{"formula": "KTlBi2S4 (potassium thallium bismuth sulfide)", "sg": "P2/m, monoclinic", "xc": "r²SCAN", "enthalpy of formation [eV atom⁻¹]": -0.71}
{"formula": "Y3Si3Cl2", "sg": "C2/m, monoclinic", "xc": "r2SCAN+rVV10", "maximum plasma frequency over all directions [eV]": 2.93, "ω_p,mid/ω_p,min": 2.1}
{"formula": "lutetium oxyiodide", "sg": "Pmmn, orthorhombic", "xc": "r2SCAN+D4", "enthalpy of formation [eV atom⁻¹]": -2.90}
{"formula": "Ca(OH)F", "sg": "P213, cubic", "case": "gap: G0W0", "xc": "the Bethe-Salpeter equation (on r2SCAN's bands, from G0W0's gap)", "calculated lowest dipole-allowed excitonic transition energy (using the G_0W_0 gap) [eV]": 8.05}